First-principles data

compound; symmetry; system; method; remark; result
ZnSi2Te; R3m; (01-15) surface; r2SCAN+rVV10; may be polar; surface energy 0.83 J/m2
Mg2Ni9Ga8; I4/m; -; r2SCAN meta-GGA; -; phonon-limited resistivity at 300 K along the best direction 15.66 μΩ cm
Cs6Ta5ReOCl4F30; P1; -; r2SCAN+rVV10; -; formation energy -3.23 eV/atom
KFePtO4; Pmmn; -; Boltzmann equation in r2SCAN+U; without scattering by spins; "ratio of the lattice thermal conductivity in r2SCAN+U at 300 K in the best direction to that in the worst 5.8; lattice thermal conductivity in r2SCAN+U at 300 K in the worst direction 2.40 W/(m K); mean lattice thermal conductivity at 300 K by the Boltzmann equation in r2SCAN+U 8.29 W/(m K)"